DFT results

crystal	symmetry	system	theory	remark	γ_surf [J m-2]
BaSr2CaSb2O	I4mm	(100) surface, 7.4 Å film	r2SCAN	-	0.77
Zn3S2Se	P31m, no. 157	(10-10) surface, 17.3 Å thick film	r2SCAN+SOC	doubtful: it includes the strain energy of another functional's geometry	0.42
SrZn2	P63/mmc, no. 194	(10-10) surface, 10.0 Å thick film	HSEsol	doubtful: it includes the strain energy of another functional's geometry	0.61
PtCu3	I4/mmm	(100) surface, 3.7 Å film	PBEsol	-	2.02
Au8CuIn2	Immm	(001) surface, 11.8 Å film	PET-MAD-S 1.6 (machine-learned potential)	-	0.84
MgAg2TiS4	I-4, no. 82	(100) surface, 14.1 Å thick film	r2SCAN+D3(BJ)-ATM	doubtful: it includes the strain energy of another functional's geometry	0.66
CuGe2As3	Cc, no. 9	(010) surface, 17.8 Å thick film	r2SCAN	-	0.74
TaCu2Al	P4mm, no. 99	(110) surface, 9.9 Å thick film	r2SCAN	-	2.10
Y2Cu2O5	C2/m	(010) surface, 7.8 Å film	HSE06	doubtful: it includes the strain energy of another functional's geometry	1.01
AuAg2	Immm	(100) surface, 8.5 Å film	SevenNet-0 (machine-learned potential)	-	0.85
ordered Hf0.5Ti0.5MoN2	C2/m, no. 12	(010) surface, 4.3 Å thick film	PBEsol	-	2.70
Pb3CdS4	Imm2, no. 44	(100) surface, 10.1 Å thick film	SG4	doubtful: it includes the strain energy of another functional's geometry	0.47
ErMn2Si2	I4/mmm, no. 139	(100) surface, 3.8 Å thick film	r2SCAN+SOC	doubtful: it includes the strain energy of another functional's geometry	1.91
Y2IrNi	P21/m, no. 11	(100) surface, 10.4 Å thick film	PET-OMat-S (machine-learned potential)	-	0.81
SrNi2Ge2	I4/mmm, no. 139	(101) surface, 3.8 Å thick film	vdW-DF2	doubtful: it includes the strain energy of another functional's geometry	0.68
NbV2W3Mo6	Cmmm	(010) surface, 14.0 Å film	PET-OMAD-S (machine-learned potential)	-	3.67